Task: estimate the HSE06 result for BaCa4Cd [P4/mmm] (-3% isotropic strain within the (001) plane).
Answer: calculated E_gap 0.0 eV

Q: What does WC give for Al4NP2Sb [P-4m2]?
A: The calculated E_gap is 0.2 eV.

Q: What does HSE06 give for ZrTi3Si4 [Cm] (+2% uniaxial strain along [100])?
A: The calculated E_gap is 0.0 eV.

Q: What does HSE06 give for Cd2Zn3S3Se2 [Imm2] (+1% isotropic strain within the (010) plane)?
A: The calculated E_gap is 2.2 eV.

Task: estimate the r²SCAN result for Ag2PbCl4 [C2/m].
Answer: calculated E_gap 3.1 eV

Q: What does HISS give for Ti3Ge5As [C2]?
A: The calculated E_gap is 0.0 eV.

Task: estimate the r²SCAN+D3(BJ) result for Al4P2AsSb [R3m].
Answer: calculated E_gap 0.5 eV

Q: What does PBEsol give for CaTaVO6 [Cm]?
A: The calculated E_gap is 2.4 eV.

Q: What does PBEsol give for RaSrSTe [R3m]?
A: The calculated E_gap is 1.6 eV.

Q: What does rVV10 give for chalcopyrite CuAlTe2 (at p = 1 GPa)?
A: The calculated E_gap is 0.9 eV.
In experiments on CuAlTe2 (I-42d) at ambient pressure, the band gap is 2.06 eV.

Q: What does LDA give for CuAl3As2Se2 [P-4m2]?
A: The calculated E_gap is 1.0 eV.

Task: estimate the PBEsol result for Cd8SeTe7 [P-42m] (on the lattice of Hg8SeTe7).
Answer: calculated E_gap 0.6 eV

Task: estimate the rev-vdW-DF2 result for Hg5Zn2Se7 [I-4m2].
Answer: calculated E_gap 0.0 eV

Task: estimate the PBEsol+DMFT result for SrTi2N3 [Immm].
Answer: calculated E_gap 0.0 eV

Q: What does HSE06 give for ordered Mg0.25Cd0.25Zn0.5 [I-4m2]?
A: The calculated E_gap is 0.0 eV.

Task: estimate the GAM result for Sn3InO [Pm-3m].
Answer: calculated E_gap 0.0 eV

Task: estimate the HISS result for MgRuSn [Pmmm] (in the MgRuGa lattice).
Answer: calculated E_gap 0.0 eV

Task: estimate the r²SCAN+D3(BJ) result for Mo2O2BrCl7 [P1].
Answer: calculated E_gap 1.2 eV

Q: What does rev-vdW-DF2 give for PdNiGe [P4/nmm] (-0.75% isotropic strain within the (110) plane)?
A: The calculated E_gap is 0.0 eV.

Task: estimate the AM05 result for Fe6Al3VSi2 [Cmmm] (uniaxially strained by +1.6% along [001]).
Answer: calculated E_gap 0.0 eV

Q: What does TASK give for SrMgAsBr [P4/nmm]?
A: The calculated E_gap is 2.9 eV.

Task: estimate the r²SCAN result for Hf2PdAu3 [P4mm].
Answer: calculated E_gap 0.0 eV

Task: estimate the B3PW91 result for Hf3SSe5 [P31m].
Answer: calculated E_gap 1.7 eV

Q: What does HSEsol+SOC give for TiAuZn2 [Fm-3m]?
A: The calculated E_gap is 0.0 eV.